{"formula": "Y2AgAu4Ga3", "sg": "P-4m2", "xc": "r²SCAN", "width of the hyperbolic region [eV]": 0.00, "mean imaginary part of the interband dielectric function from 800 to 2500 nm": 36}
{"formula": "Zr2Ag", "sg": "No. 12", "xc": "r²SCAN", "closest Ag–Ag contact distance [Å]": 2.93, "shortest Zr–Ag bond length [Å]": 2.95}
{"formula": "BaPtBi", "sg": "No. 187", "xc": "r2SCAN+rVV10", "per-atom electron population of the occupied Ba(5p) states": 6.0, "occupied Ba 5p band center relative to the Fermi level [eV]": -13.40, "per-atom electron population of the occupied Pt(5d) states": 9.3, "occupied Pt 5d band center relative to the Fermi level [eV]": -2.52, "per-atom electron population of the occupied Bi(6s) states": 1.8, "occupied Bi 6s band center relative to the Fermi level [eV]": -10.82}
{"formula": "MgRu2B2", "sg": "No. 127", "xc": "r²SCAN", "stiffness coefficient c11 [GPa]": 348, "stiffness coefficient c12 [GPa]": 204, "stiffness coefficient c13 [GPa]": 125, "stiffness coefficient c33 [GPa]": 494, "stiffness coefficient c44 [GPa]": 123, "stiffness coefficient c66 [GPa]": 81.0}
{"formula": "LaYIr2P2O2", "sg": "No. 99", "xc": "r²SCAN", "mean imaginary part of the interband dielectric function from 800 to 2500 nm": 3.9}
{"formula": "Ti5Te4", "sg": "No. 87", "xc": "r²SCAN", "per-atom electron population of the occupied Ti(3d) states": 3.0, "occupied Ti 3d band center relative to the Fermi level [eV]": -1.50, "per-atom electron population of the occupied Te(5s) states": 1.7, "occupied Te 5s band center relative to the Fermi level [eV]": -12.13, "per-atom electron population of the occupied Te(5p) states": 4.5, "occupied Te 5p band center relative to the Fermi level [eV]": -3.83}
{"formula": "Mg4Ni2In3", "sg": "No. 12", "xc": "r²SCAN", "calculated band gap [eV]": 0.00}
{"formula": "SrCaSi", "sg": "No. 129", "xc": "r²SCAN", "ab-plane hole mass [m_0]": 1.5, "c-axis hole mass mh,c [m_0]": 2.4}